Simulation summary

1. PtHf6Sb2 (P-62m): DFT (r2SCAN) electronic density of states at the Fermi level N(EF) 0.49 per eV per atom
2. TaCr3Cu2S8 (Pmma): DFT (r2SCAN) electronic density of states at the Fermi level N(EF) 0.23 per eV per atom
3. W6VNb (Cmmm): DFT (r2SCAN) electronic density of states at the Fermi level N(EF) 0.38 per eV per atom
4. LaCo4Sn6 (I-42m): DFT (r2SCAN) electronic density of states at the Fermi level N(EF) 0.47 per eV per atom
5. BiSc6P2Te3 (C2/m): DFT (r2SCAN) electronic density of states at the Fermi level N(EF) 0.34 per eV per atom
6. Cu3Ni2La2 (C2/m): DFT (r2SCAN) electronic density of states at the Fermi level N(EF) 0.56 per eV per atom
7. AlGa3Zn4 (C2/m): DFT (r2SCAN) electronic density of states at the Fermi level N(EF) 0.28 per eV per atom
8. GaAg15Mg4 (P4/mmm): DFT (r2SCAN) electronic density of states at the Fermi level N(EF) 0.29 per eV per atom
9. Rh3CaGeSi (P-6m2): DFT (r2SCAN) electronic density of states at the Fermi level N(EF) 0.30 per eV per atom
10. Ni3Mg2Si2 (Pmma): DFT (r2SCAN) electronic density of states at the Fermi level N(EF) 0.37 per eV per atom
11. Al4AuPd2Ni (R-3m): DFT (r2SCAN) electronic density of states at the Fermi level N(EF) 0.27 per eV per atom
12. Rh2AgGa2 (P4/mbm): DFT (r2SCAN) electronic density of states at the Fermi level N(EF) 0.35 per eV per atom
13. SrAgIn11 (C2/m): DFT (r2SCAN) electronic density of states at the Fermi level N(EF) 0.37 per eV per atom
14. SnZrHf2 (Cmcm): DFT (r2SCAN) electronic density of states at the Fermi level N(EF) 0.50 per eV per atom
15. BiAu (P6_3/mmc): r²SCAN+rVV10 electronic density of states at the Fermi level N(EF) 0.41 per eV per atom
16. P2H4I3 (C2/c): r²SCAN+rVV10 electronic density of states at the Fermi level N(EF) 0.035 per eV per atom
17. Ga4CuIr3 (I4/mmm): DFT (r2SCAN) electronic density of states at the Fermi level N(EF) 0.20 per eV per atom
18. IrScGe (Pnma): DFT (r2SCAN) electronic density of states at the Fermi level N(EF) 0.24 per eV per atom
19. ScZrRuCu (F-43m): DFT (r2SCAN) electronic density of states at the Fermi level N(EF) 0.60 per eV per atom
20. TaZr2Sc3N6 (C2/m): DFT (r2SCAN) electronic density of states at the Fermi level N(EF) 0.27 per eV per atom
21. Gd2Sr2Ge2O (I4/mmm): DFT (r2SCAN) electronic density of states at the Fermi level N(EF) 0.10 per eV per atom
22. Au5Sr6Sb (Immm): DFT (r2SCAN) electronic density of states at the Fermi level N(EF) 0.48 per eV per atom
23. La5Ni2Ge5 (C2/m): DFT (r2SCAN) electronic density of states at the Fermi level N(EF) 0.64 per eV per atom
24. Ni2SbTe3 (C2/m): DFT (r2SCAN) electronic density of states at the Fermi level N(EF) 0.59 per eV per atom